First-principles data

Crystal, Case, Functional, Remark, Result
gallium nitride (GaN), "Ga vacancy adjacent to a Ca substitutional on Ga, N↑ − N↓ equivalent to 2 μB at q = -2 and 1 μB at q = -3", r2SCAN, one charge is never the lowest (negative U); the pair isn't bound at some charges; such values missed their lab check, luminescence band width at 0 K for capture of a hole by the defect with charge -3 0.31 eV
baddeleyite-type hafnium oxide, "oxygen divacancy, first O site 4-coordinate by Hf, mean 2.20 Å, second O site 3-coordinate by Hf, mean 2.08 Å, spin-only moments 0 μB (charge +2) and 1 μB (charge +1), charge +2 in a higher-lying local minimum", HISS, the pair isn't bound at some charges; the host also self-traps holes; such values missed their lab check, luminescence band width at 0 K for capture of a hole by the defect with charge +1 0.46 eV